Simulation summary

[GGA-PBEsol] TiHfSiGe in #11: E_f = -0.8 eV/atom
[r²SCAN] HfW2ZrC4 in #12: cell volume per atom = 11 Å³ per atom